First-principles data

Q: What does r2SCAN+rVV10//rev-vdW-DF2 give for the surface step Al(CH3CH(CH2)CH3)2(a) → Al(CH3CH(CH2)CH3)(a) + CH3CH(CH2)CH3(a) over the Al-terminated (100) surface of NiAl (remark: this method puts whole depositions too far uphill)?
A: The energy change of the surface reaction, each species adsorbed on its own is -0.83 eV.

Task: estimate the HSE06 hybrid DFT result for an aluminum vacancy in theta-Al2O3 (Al sublattice position coordinated by 4 O atoms, mean separation 1.77 Å, total spin magnetization 2 μB (charge state -1), 1 μB (charge state -2), metastable state of the -1 defect).
Answer: (-/2-) defect level above the top of the valence band 1.56 eV and (-/2-) defect level below the bottom of the conduction band 5.01 eV

Q: What does DFT (PBEsol) give for rock-salt SrO with 1 Be for Sr in 16 formula units (stress-free, space group R3m, pseudocubic axes a ≤ b ≤ c, single domain at 0 K and fixed strain) (remark: not checked against measurements)?
A: The dielectric constant along c between fields of ±1 MV/cm is 17.6, the field-induced polarization at 1 MV/cm along the c axis is 1.47 μC cm⁻² and the Wst (1 MV/cm, E ∥ c) is 0.74 J/cm³.

Q: What does HSE06 hybrid DFT give for a pair made of a substitutional barium impurity at the hafnium site and an oxygen vacancy in baddeleyite-type HfO2 (energetically preferred configuration in each charge state) (remark: not checked against measurements)?
A: The hydrostatic strain-induced shift in formation energy for charge state q = 0 at ΔV/V = -1.5% is 164 meV, the hydrostatic strain-induced shift in formation energy for charge state q = 0 at ΔV/V = +1.5% is -198 meV, the formation enthalpy change of the defect in charge state 0 with -2% equibiaxial strain in the (001) plane is 402 meV, the formation enthalpy change of the defect in charge state 0 with +2% equibiaxial strain in the (001) plane is -451 meV, the formation energy change ΔE_form of the defect in charge state 0 (uniaxial stress ∥ [100], -1% strain) is 2 meV and the formation energy change ΔE_form of the defect in charge state 0 (uniaxial stress ∥ [100], +1% strain) is -24 meV.

Task: estimate the r2SCAN meta-GGA result for an O atom (bonded to 1 In, 1 Ga and 1 Zn; to 2 In, 1 Ga and 1 Zn without the defect; 1.81 Å from the defect) at an O vacancy holding two H (charge +2; as one H on metal and a hydroxyl; the missing O was bonded to 3 In and 1 Zn; nearest metals In at 2.2 Å, In at 2.4 Å, Zn at 2.5 Å, In at 3.1 Å and In at 3.2 Å) in amorphous In-Ga-Zn oxide (In:Ga:Zn = 1:3:6) (remark: not checked against measurements; a learned potential made the glass; without the cell's charged background, about 0.2 eV higher per unit of positive charge; with the core hole its sign may differ).
Answer: initial-state contribution to the O 1s binding energy shift from the average over O atoms in the defect-free film 0.04 eV and initial-state O 1s core-level shift (CLS) from the same atom's binding energy in the pristine structure 0.09 eV

Q: What does r2SCAN with half a core hole give for an O atom (neighbours Ga at 1.85 Å (which has 4 O), Zn at 1.98 Å (4 O), In at 2.17 Å (6 O)) in low-density non-crystalline InGaZnO4 (mass density 5.24 g/cm³) (quenched sample no. 8, free of defects, convolved with a 1 eV broadening function, energies calibrated on the observed peak of ZnO) (remark: such values missed their lab check; a learned potential made the glass)?
A: The O K-edge absorption onset at a cross section of 0.25 Mb is 531.25 eV, the centroid energy of the O K-edge absorption spectrum between 528 and 548 eV is 538.70 eV, the E_peak (O K-edge XAS, peak 1 of 2) is 537.7 eV and the O K-edge NEXAFS peak energy (2nd peak out of 2) is 539.6 eV.

Task: estimate the r2SCAN+rVV10 result for a shorted capacitor of tetragonal (P4mm) PbTiO3 (001) between Pt(001) electrodes (17 cation planes thick, ending in TiO2, fcc Pt strained to fit the film, abrupt single-domain model, with Al in place of all the outermost cations at its top interface, polarized toward the top interface) (remark: not checked against measurements; carriers spilled into the film in r2SCAN+rVV10, so barriers and fields reflect a pinned band edge, not the interface).
Answer: out-of-plane electric field E_film (negative if opposed to the polarization P) -2.8 MV/cm

Q: What does PBEsol on HSE06 geometries give for W on Hf's site next to interstitial O in HfZrO4 (space group Pc) (polar orthorhombic phase, Hf and Zr in alternate (001) planes, charge +1, spin 1/2, about C1 symmetry, nucleus: Hf with 7 O at 2.02 to 2.25 Å, 3.14 Å from the atom with the most spin) (remark: hardly checked against measurements for such a metal; this charge is never the stable one; the isotropic part lacks core polarization)?
A: The Hf-177 isotropic HFCC is -1.25 MHz and the ¹⁷⁷Hf anisotropic hyperfine parameter b (A∥ = a + 2b) is -0.22 MHz.

Task: estimate the TASK result for N on Si's site with added H near the interface of nitrided SiO2 on Si(001) (2.6 Å into the Si from interface 1) (remark: one site in one model; the passivant doesn't stay bonded at the defect; includes a wider rearrangement of the stack; the same calculation in HSE06 missed its lab check).
Answer: (+1/0) charge transition level above the Si VBM 0.14 eV and (0/-1) charge transition level above the Si VBM 0.76 eV

Q: What does HSE06 hybrid DFT give for Cd on Ga's site next to Fe on Ga's site in wurtzite GaN (space group P63mc) (charge 0, spin 2, about C1 symmetry, nucleus: Fe with 4 N at 1.85 to 1.96 Å, part of the defect and with the most spin) (remark: transition-metal guests' couplings missed their lab check; the orbital term is left out, and may be large)?
A: The ⁵⁷Fe isotropic HFC constant is -14.7 MHz and the anisotropic ⁵⁷Fe hyperfine coupling constant b (A∥ = a + 2b) is 1.72 MHz.

Q: What does r2SCAN meta-GGA give for an O atom (bonded to 1 In, 1 Ga and 1 Zn; 2.44 Å from the defect) at an O vacancy with one H 2.1 Å away (charge -1; as H on metal; the missing O was bonded to 2 Ga and 1 Zn; the metals nearest to the vacant site are Ga at 1.4 Å, Ga at 1.4 Å, Zn at 2.1 Å, In at 3.1 Å and Zn at 3.1 Å) in amorphous In-Ga-Zn oxide (In:Ga:Zn = 1:1:2) (remark: not checked against measurements; a learned potential made the glass; metals trap two of the electrons, and in HSE06 such forms are almost never as stable as charge +1; without the cell's charged background, about 0.2 eV higher per unit of positive charge; with the core hole its sign may differ)?
A: The initial-state contribution to the O 1s binding energy shift from the average over O atoms in the defect-free film is -0.38 eV and the initial-state O 1s core-level shift (CLS) from the same atom's binding energy in the pristine structure is -0.08 eV.

Q: What does RPBE on r2SCAN geometries give for interstitial Ga in amorphous Ru37Ta37N26 (seeded in the largest open-volume sites and relaxed, site-averaged) (remark: not checked against measurements; a learned potential made the glass)?
A: The formation energy in the Ga-rich limit (bulk Ga reference) is 0.75 eV.

Q: What does harmonic transition-state theory on rev-vdW-DF2 give for the conversion of surface-bound cyclopentadienyl into surface-bound cyclo[CCHCHCHCH] and an adsorbed hydrogen atom on the Si/Ti-terminated (0001) face of Ti5Si3 (remark: this method missed its lab check on barriers; the program warned about an electronic state)?
A: The log10 k_fwd (s⁻¹) at 200 °C is 6.1, the log10 k_fwd (s⁻¹) at 300 °C is 7.3, the log10 k_fwd (s⁻¹) at 400 °C is 8.1 and the log10 of the backward rate constant in site⁻¹ s⁻¹ at 300 °C and unit coverages is -1.6.

Task: estimate the PBEsol on rescaled r2SCAN geometries result for cleavage fracture on a (100) plane decorated with Li_Mo substitutional defects in cubic Mo (space group Im-3m, cubic) (1 Li per 4 primitive in-plane unit cells (planar density 2.52 × 10¹⁴ cm⁻²), electrically neutral cell, fracture plane between layers initially 1.58 Å apart) (remark: the same calculation in r2SCAN missed its lab check; may be of another magnetic state).
Answer: change in relaxed work of separation per Li atom (bulk-to-surface segregation energy, negative if embrittling) -2.56 eV and relative change in relaxed work of separation with respect to the pure crystal -14.8 %

Q: What does transition-state theory with Eckart tunneling on ωB97M-V//ωB97X-D3(BJ) give for the gas-phase oxidative addition of CH4 to Ir(CH2CHCH2)(CO)2 to form IrH(CH2CHCH2)(CH3)(CO)2 (remark: this method missed its lab check on rates; may be far slower at low pressure)?
A: The base-10 logarithm of the limiting high-pressure rate constant k∞ in cm³ molecule⁻¹ s⁻¹ at 100 °C is -31.1, the base-10 logarithm of the limiting high-pressure rate constant k∞ in cm³ molecule⁻¹ s⁻¹ at 200 °C is -27.3, the base-10 logarithm of the limiting high-pressure rate constant k∞ in cm³ molecule⁻¹ s⁻¹ at 300 °C is -24.8 and the base-10 logarithm of the limiting high-pressure rate constant k∞ in cm³ molecule⁻¹ s⁻¹ at 400 °C is -22.9.

Q: What does DD-PBE0 give for Cl at an interstitial site in amorphous In-Ga-Zn oxide (In:Ga:Zn = 1:2:1 at. ratio) (site where it sits as a chloride ion in charge state -1, Cl bonded to Ga at 2.39 Å and Zn at 2.43 Å, EF at the CBM, relative to ½Cl2) (remark: a learned potential made the glass; not checked against measurements; one site in one model; includes a lasting rearrangement of the glass)?
A: The E_form, charge state -1 is -1.27 eV.